Calculated properties

Q: What does r2SCAN+rVV10 give for CdIn (P4/mmm)?
A: The V/N is 23 Å^3/atom.